a-SiO2 with a surface OH coverage of 4.1 per nm², reaction O-H* + MoOCl4 → O-MoOCl3* + HCl at a full inhibitor layer of ethanol (bound by EtOH + OH* → C2H5O* + H2O; 3.4 per nm²), 1.45 nm² cell / rev-vdW-DF2//r2SCAN+rVV10 (remark: not checked against measurements; one patch of a glass that a learned potential made; the slab has a lower form) / apparent barrier (transition state vs. separated reactants): 1.27 eV / activation barrier from the adsorbed state: 1.85 eV / ΔETS, inhibited minus uninhibited surface, each at its best site: 1.55 eV / adsorbed-product state energy with respect to the isolated reactants: 0.76 eV / overall reaction energy, separated reactants to separated products: 0.39 eV
a-Si3N4, reaction Si-N + NH3 → Si-NH2 + H-N of one molecule with one Si-N bond, at one 1.65 Å bond picked for a low transition state and for a low product, with the attacked Si bonded to 4 N, and the leaving N to 3 Si at angles of 118° and 132° to the bond / r2SCAN+rVV10 (remark: a learned potential made the glass) / ΔE_ZPE (free gas + empty glass → pre-reactive complex): 0.13 eV
interstitial H near the interface of amorphous ZrO2 on amorphous Al2O3, 2.2 Å into the amorphous Al2O3 from interface 1, bonded to 1 O at charge +1, bonded to 1 Al at charge -1 / HISS (remark: one site in one model; the H stays a proton, with its electrons on the stack's own atoms; the same calculation in HSE06 missed its lab check) / Hubbard U of the defect level, U_eff, with q = 0 as the middle charge state: -1.66 eV
Si(100)-(2×1) with H-Si-Si-H surface dimers (one H per dimer atom), reaction Si-H* + SiHCl3 → Si-Cl* + SiH2Cl2, 1.18 nm² cell / r2SCAN+rVV10 / dTS(Si–Cl) of the bond formed in the reaction: 2.58 angstrom / dTS(Si–H) of the bond formed in the reaction: 1.59 angstrom / dTS(Si–H) of the bond cleaved in the reaction: 1.69 angstrom / dTS(Si–Cl) of the bond cleaved in the reaction: 2.36 angstrom / lower bound on the imaginary frequency of the transition state: 177 cm⁻¹ / zero-point correction to the activation energy measured from the separated reactants: 0.00 eV
interstitial hydrogen near the interface of a pseudomorphic Si0.75Ge0.25 layer on Si(001), 4.1 Å into the Si0.75Ge0.25 from interface 1, bonded to 1 Ge + 1 Si at charge +1, bonded to 1 Si at charge -1 / HISS (remark: one site in one model; the same calculation in HSE06 missed its lab check) / Hubbard U of the defect level, U_eff, with q = 0 as the middle charge state: -0.38 eV
Si0.5Ge0.5(100)-(2×1), with one H on each dimer atom, reaction Si-H* + BuSH → Si-SBu* + H2 (BuSH = butanethiol), 1.22 nm² cell / r2SCAN+rVV10 (remark: not checked against measurements; one random arrangement of the alloy) / adsorbed-product state energy with respect to the isolated reactants: -0.84 eV / overall reaction energy, separated reactants to separated products: -0.79 eV / energy of desorption of the volatile product: 0.04 eV
O interstitial in amorphous In-Ga-Zn-O (In:Ga:Zn = 4:1:1), at a site where it rests at charge 0 as a peroxide ion, with O bonded to Zn at 2.01 Å, In at 2.21 Å, In at 2.65 Å, and O bonded to In at 2.20 Å, In at 2.26 Å, Fermi level at the conduction band minimum, against ½O2 / DFT-HSE06 (remark: a learned potential made the glass; not checked against measurements, and a related check on crystals missed; one site in one model; includes a lasting rearrangement of the glass) / formation energy in charge state 0: 0.21 eV
clean Ru(0001), surface Ru atom (bonded to 9 Ru, and to I of the adsorbate; level with the adsorbate-free surface's top heavy atom; one of 11 alike) beside reacted SiI4 (split into Si (on Ru) and 4 × I (on Ru)), coverage 0.99 per nm² / r2SCAN ΔSCF on r2SCAN+rVV10 geometries (remark: its lab check passed, but had no case like this; other products may be lower) / Fermi-referenced Ru 3d5/2 XPS binding energy calibrated to a single measured peak: 279.71 eV / Ru 3d5/2 relative binding energy (substrate line set to zero): -0.28 eV / initial-state part of BE(Ru 3d5/2) − BE(substrate Ru 3d5/2): -0.25 eV / final-state relaxation term in BE(Ru 3d5/2) − BE(substrate Ru 3d5/2): -0.03 eV
amorphous mixed oxide of indium, gallium and zinc in the atomic proportions 2:2:1, Ga atom (neighbours O at 1.82, 1.82 and 1.91 Å; H at 1.54 Å; nearest metal In at 3.01 Å; 1.54 Å from the defect) at interstitial H (charge -1; as H on metal; nearest metals Ga at 1.5 Å, Ga at 2.5 Å, In at 2.6 Å, In at 3.0 Å and In at 3.1 Å) / LAK ΔSCF on r2SCAN geometries (remark: not checked against measurements; a learned potential made the glass; usually not the lowest form at this charge; includes a lasting rearrangement of the glass; without the cell's charged background, about 0.2 eV higher per unit of positive charge) / Ga 2p BE shift vs. mean Ga BE of the defect-free film: -0.10 eV
cubic Cu [Fm-3m], phosphorus replacing copper at the 60-degree (1/2)⟨110⟩ dislocation, Burgers vector 1/2⟨110⟩, line along ⟨110⟩, glide plane (111), one defect per 7.6 Å of line / DFT-PBEsol / shortest interatomic distance to P in the bulk crystal: 2.51 angstrom / q_Löwdin(P), bulk: -0.87 e
α-Al2O3, P_O, neutral, 1 unpaired electron, 1e20 defects/cm³, averaged over directions / PBEsol (partly with r2SCAN force constants) + T-matrix and Boltzmann transport (remark: the same calculation in r2SCAN missed its lab check; leaves out scattering by the defect's spin or reorientation) / lattice thermal conductivity κL at 300 K for a boundary mean free path of 20 nm: 10.2 W/mK / lattice thermal conductivity κL at 300 K for a boundary mean free path of 100 nm: 15.7 W/mK / lattice thermal conductivity κL at 300 K for a boundary mean free path of 1000 nm: 22.9 W/mK
HNMe2 adsorbed on bare bixbyite Y2O3(111), coverage 0.52 per nm², intact / r2SCAN+rVV10 / net Bader charge of the adsorbate: 0.00 e / change in vacuum level on adsorption: -0.32 eV